Task: estimate the DFT (r2SCAN) result for Rb3Y(BO3)2 (space group P-3m1).
Answer: shear modulus of elasticity 21 GPa and elastic modulus 55 GPa

Q: What does DFT (r2SCAN) give for the (310) surface of CaNi7O12 (space group Im-3)?
A: The surface energy is 1.55 J m-2.

Task: estimate the DFT (r2SCAN) result for scandium gallium nitride (Sc6Ga2N) (space group Fm-3m) (remark: the magnetic order is undecided).
Answer: net magnetization 0.12 μB/atom

Task: estimate the HSE06+D3 result for a neutral vacant S site (Va(S)) in bismuth gallium sulfide (BiGaS3) (space group Ama2).
Answer: net moment change per monovacancy (ΔM_vac) 0.00 μ_B